First-principles data

With r2SCAN+rVV10 on rescaled r2SCAN geometries, we obtain for I in an interstitial position (I<sub>i</sub>) in cubic RhAl (rhodium aluminide) in Pm-3m, #221 (at 1 bar I2, assuming no compound formation) (remark: not checked against measurements; the small cell strains the interstitial, raising its energy) a log₁₀ solubility of I (I/host atomic ratio) at 100 °C of -173.7, a log₁₀ solubility of I (I/host atomic ratio) at 400 °C of -98.3 and a log₁₀ solubility of I (I/host atomic ratio) at 800 °C of -63.3.
Calculations on I in an interstitial position (I<sub>i</sub>) in cubic IrAl in Pm-3m, #221 (at 1 bar I2, assuming no compound formation) with r2SCAN (remark: not checked against measurements; the real crystal is probably full of vacancies, unlike this ideal one; the small cell strains the interstitial, raising its energy) yield a log₁₀ solubility of I (I/host atomic ratio) at 100 °C of -199.2, a log₁₀ solubility of I (I/host atomic ratio) at 400 °C of -112.5 and a log₁₀ solubility of I (I/host atomic ratio) at 800 °C of -72.2.
Calculations on the bound vacancy–iodine pair in cubic Al (aluminum) in Fm-3m, #225 (exposed to HI and H<sub>2</sub> at 1 bar each, equilibrium vacancy population, compound formation suppressed) with PBEsol on rescaled r2SCAN geometries (remark: not checked against measurements) yield a log₁₀ solubility of I (I/host atomic ratio) at 100 °C of -38.3, a log₁₀ solubility of I (I/host atomic ratio) at 400 °C of -23.4 and a log₁₀ solubility of I (I/host atomic ratio) at 800 °C of -16.4.
Calculations on I in an interstitial position (I<sub>i</sub>) in cubic TiC (titanium carbide) in Fm-3m, #225 (I pushes one C aside and takes its lattice position, I2 atmosphere at 1 bar, barring compound formation) with r2SCAN (remark: not checked against measurements; the small cell strains the interstitial, raising its energy) yield a log₁₀ solubility of I (I/host atomic ratio) at 100 °C of -136.6, a log₁₀ solubility of I (I/host atomic ratio) at 400 °C of -77.7 and a log₁₀ solubility of I (I/host atomic ratio) at 800 °C of -50.3.